Calculations on Lu3Sc2Ga3O12 garnet with r²SCAN yield an E_b (hydrogenic donor) of 27.42 meV, a donor Bohr radius of 16.1 Å and a static dielectric constant for point-charge screening of 16.2.
With r²SCAN, we obtain for CsAg2I3 (Cmcm) an E_b (hydrogenic donor) of 55.9 meV, a donor Bohr radius of 13.5 Å and a static dielectric constant for point-charge screening of 10.7.
With r²SCAN, we obtain for CaMg3S4 (R-3m) an E_b (hydrogenic donor) of 57.8 meV, a donor Bohr radius of 8.7 Å and a static dielectric constant for point-charge screening of 14.1.
With r²SCAN, we obtain for CaCu2Se2 (P-3m1) an E_b (hydrogenic donor) of 11.8 meV, a donor Bohr radius of 45.3 Å and a static dielectric constant for point-charge screening of 13.4.
With r²SCAN, we obtain for PbO (Pnma) an E_b (hydrogenic donor) of 17.6 meV, a donor Bohr radius of 22.0 Å and a static dielectric constant for point-charge screening of 19.1.
Calculations on Mg3ZnIn8S16 (P-4m2) with r2SCAN+rVV10 yield an E_b (hydrogenic donor) of 47.2 meV, a donor Bohr radius of 13.1 Å and a static dielectric constant for point-charge screening of 11.6.
Calculations on In2TeSe4 (I4/m) with r2SCAN+rVV10 yield an E_b (hydrogenic donor) of 11.1 meV, a donor Bohr radius of 36.9 Å and a static dielectric constant for point-charge screening of 17.6.
With r²SCAN, we obtain for Sr3Ga3Ge2TaO14 (P321) an E_b (hydrogenic donor) of 56.7 meV, a donor Bohr radius of 9.9 Å and a static dielectric constant for point-charge screening of 13.2.
With r²SCAN, we obtain for AgAu3Sc4O8 (P63/mmc) an E_b (hydrogenic donor) of 61.0 meV, a donor Bohr radius of 8.7 Å and a static dielectric constant for point-charge screening of 13.2.
With r²SCAN, we obtain for In2GaN3 (Cmc21) an E_b (hydrogenic donor) of 7.2 meV, a donor Bohr radius of 81.0 Å and a static dielectric constant for point-charge screening of 12.5.
Calculations on chalcopyrite CaGeN2 with GGA-PBEsol yield an E_b (hydrogenic donor) of 21.8 meV, a donor Bohr radius of 21.9 Å and a static dielectric constant for point-charge screening of 15.1.
With r²SCAN, we obtain for LiCa2IO6 (R-3) an E_b (hydrogenic donor) of 69.6 meV, a donor Bohr radius of 5.6 Å and a static dielectric constant for point-charge screening of 20.4.
With r²SCAN, we obtain for MgGa2O4 (magnesium gallium oxide) (Pnma) an E_b (hydrogenic donor) of 15.5 meV, a donor Bohr radius of 25.8 Å and a static dielectric constant for point-charge screening of 18.0.
Calculations on Na2BiSbSe4 (P2/m) with r2SCAN+rVV10 yield an E_b (hydrogenic donor) of 1.2 meV, a donor Bohr radius of 103.4 Å and a static dielectric constant for point-charge screening of 65.9.
Calculations on CaGa2SiAs4 (I-42m) with r²SCAN yield an E_b (hydrogenic donor) of 4.3 meV, a donor Bohr radius of 110.6 Å and a static dielectric constant for point-charge screening of 15.1.
Calculations on Dy3Sc2Ga3O12 (P1) with r²SCAN yield an E_b (hydrogenic donor) of 27.05 meV, a donor Bohr radius of 11.7 Å and a static dielectric constant for point-charge screening of 22.3.